Simulation summary

ωB97X-D3(BJ) predicts that the gas-phase protolysis Ti(N(CH3)2)2Cl2 + N2H4 → Ti(N(CH3)2)(NH2NH)Cl2 + HN(CH3)2 has a length of the first reactant's titanium–nitrogen bond undergoing reaction of 1.84 Å, a Ti–N Mayer bond order in the first reactant (reacting bond) of 1.15, a Hirshfeld charge of Ti in the first reactant of 0.45 e, a length of the hydrogen–nitrogen bond that reacts in the second reactant of 1.02 Å and a MBO of the reacting H–N bond in reactant 2 of 0.99. LAK on r2SCAN geometries predicts that an O atom (bonded to 2 In, 1 Ga and 1 Zn; 3.54 Å from the defect) at interstitial H (charge +1; as a hydroxyl; nearest metals Ga at 2.3 Å, Zn at 2.5 Å, In at 2.6 Å, Ga at 3.0 Å and In at 3.2 Å) in amorphous mixed oxide of indium, gallium and zinc in the atomic proportions 2:3:1 (remark: such values missed their lab check; a learned potential made the glass) has an oxygen-17 quadrupolar coupling C_Q of -2.28 MHz. r2SCAN on HSE06 geometries gives the Lu–Nb complex (Lu_Hf–Nb_Hf) in monoclinic hafnium dioxide (charge -1, spin 1/2, about C1 symmetry, nucleus: Hf with 7 O at 2.04 to 2.24 Å, 3.41 Å from the atom with the most spin) (remark: hardly checked against measurements for such a metal; the isotropic part lacks core polarization) an A_iso(¹⁷⁷Hf) of 18.3 MHz and a ¹⁷⁷Hf anisotropic hyperfine parameter b (A∥ = a + 2b) of 0.29 MHz. DFT (r2SCAN) gives an O atom (bonded to 3 Ga; 3.68 Å from the defect) at an O vacancy with one H 2.9 Å away (charge -1; as H on metal; the missing O was bonded to 4 Ga; the metals nearest to the vacant site are Ga at 1.4 Å, Ga at 1.5 Å, Ga at 2.4 Å, Ga at 3.5 Å and Ga at 3.8 Å) in amorphous In-Ga mixed oxide with a molar In-to-Ga ratio of 1:5 (remark: such values missed their lab check; a learned potential made the glass; metals trap two of the electrons, and in HSE06 such forms are almost never as stable as charge +1) an oxygen-17 quadrupolar coupling C_Q of 6.64 MHz and an electric-field-gradient (EFG) asymmetry η of 0.29. LAK on r2SCAN geometries predicts that a Ga atom (bonded to 4 O; 3.48 Å from the defect) at an O vacancy (charge +2; the missing O was bonded to 3 Ga; nearest metals Ga at 1.8 Å, Ga at 2.1 Å, Ga at 2.8 Å, In at 3.1 Å and Ga at 3.5 Å) in amorphous In-Ga mixed oxide with a molar In-to-Ga ratio of 1:2 (remark: such values missed their lab check; a learned potential made the glass) has a NQCC C_Q for Ga-71 of 19.9 MHz. ωB97M-V/SMD//B3LYP-D4 gives the aqueous oxidation of the Ga-As bond of Ga(OH)2(H2O)-AsH2 (a cluster model of GaAs) by H2O2 (6 further explicit waters, etchant at 1 mol/L, multistep oxidation) (remark: this method missed its lab check; includes the metal's uptake of water; the metal may hold too few waters) an electronic complexation energy (reactant complex minus separated reactants) of -76.5 kJ mol⁻¹, an electronic energy of the first transition state relative to the separated reactants (Ga-O forms, Ga-O breaks and 2 H transfers) of -19.1 kJ/mol, a ΔEel of the intermediate vs. separated reactants (scissile bond intact, new non-aqua ligand on the metal) of -75.3 kJ mol⁻¹ and an electronic energy of the post-reaction complex with respect to the separated reactants of -380.6 kJ mol⁻¹. DD-r2SCAN gives a substitutional vanadium impurity at the Ga site in gallium monoarsenide (GaAs) (charge-state-specific ground-state geometry) a relaxation volume of the defect with charge 0 of 2.3 Å3, a dE_f/dε for biaxial strain in the (001) plane, tension positive, q = 0 of -12 meV/% and a slope of defect formation energy vs. axial tensile strain, uniaxial stress in the [110] direction, q = 0 of -6 meV/%. RPBE//rev-vdW-DF2 predicts that the AlH(CH₃)₂* + CuCl* → AlH(CH₃)₂Cl* + Cu* reaction on η2-phase CuAl(001) (Al/Cu-terminated, b < c < a) has a ΔE‡ from the separately adsorbed reactants of 0.71 eV. DFT-LDA predicts that monoclinic Hf₀.₅Zr₀.₅O₂ (P21/c) alloyed with La and W at 6.25% and 3.12% of the metal sites, respectively (relaxed lattice parameters and positions (zero stress), one Zr₁₅Hf₁₄La₂WO₆₄ SQS, no configurational averaging) (remark: not checked against measurements) has a mean optical dielectric constant of 5.23. scalar-relativistic r2SCAN gives an isolated neutral Lu–Lu atom pair (lowest-lying state found, rV(r)/(Z_1Z_2) in atomic units) (remark: not checked against measurements) an interatomic screening function at 0.9 Å separation of 0.00527, an interatomic screening function at 1 Å separation of 0.00347, an interatomic screening function at 1.1 Å separation of 0.00232, an interatomic screening function at 1.2 Å separation of 0.00159, an interatomic screening function at 1.3 Å separation of 0.00109 and an interatomic screening function at 1.4 Å separation of 0.000749. ωB97M-V/C-PCM//B3LYP-D4 gives the wet-etch step in which aqueous HF₂⁻ breaks the Si-Ge bond of the SiGe cluster model Si(OH)₃-Ge(SiH₃)₃ (3 added explicit waters, c(etchant) = 1 mol/L, along the associative path) (remark: this method missed its lab check; in ωB97M-V/SMD it lies below a neighboring minimum, so is no barrier from that side) a Gibbs free energy change ΔG on going from the separated reactants to the second TS (Si–Ge scission) at 25 °C of 25.9 kJ mol⁻¹. RPBE on rescaled r2SCAN geometries gives a free-standing 0.42 nm thick (110) film of PtAl2 (Fm-3m) (2 atomic layers, 300 K, current along [001]) (remark: not checked against measurements) a ballistic conductance per unit width at E − EF = -0.2 eV of 4.86 G₀/nm, a ballistic conductance per unit width at E − EF = -0.1 eV of 5.02 G₀/nm, a ballistic conductance per unit width at E − EF = +0.1 eV of 5.64 G₀/nm and a ballistic conductance per unit width at E − EF = +0.2 eV of 4.65 G₀/nm.